DFT results

| Formula | System | Method | Remark | E_bind (>0 if bound) with respect to 3 separate H_i at 6.0 Å inside a-InGaZnO4, E_F at the a-InGaZnO4 valence-band maximum [eV] |
|---|---|---|---|---|
| V_Ga–3H near the a-SiO2/a-InGaZnO4 interface | distance from interface 1 into the amorphous InGaZnO4: 2.6 Å | HSE | one site in one model; the defect moves or rebonds away from this site; includes a wider rearrangement of the stack; an unsure charge correction; the passivant doesn't stay bonded at the defect; not checked against measurements | -0.92 |